Simulation summary

crystal & space group & case & method & remark & result \\
\hline
wurtzite ZnO & - & vacancy–N complex ($\mathrm{V_{Zn}}$–$\mathrm{N_{O}}$), total magnetic moment 1 μB for q = 0 and 2 μB for q = -1, metastable configuration at q = 0 & HSE06 hybrid DFT & one charge is never the lowest (negative U); may be a broken-symmetry spin state; the carrier's state changes on the way, so the curve is extrapolated; such barriers missed their lab check, and real ones can be far lower & Marcus barrier for electron capture in charge state 0 0.42 eV \\
α-quartz SiO$_{2}$ & P3$_{2}$21 & Si-site Tc, total magnetization (μB): 3 for q = 0, 4 for q = -1 & HSE06 hybrid DFT & such barriers missed their lab check, and real ones can be far lower & Marcus barrier for electron capture in charge state 0 0.25 eV; Marcus hole-capture barrier, q = -1 1.81 eV \\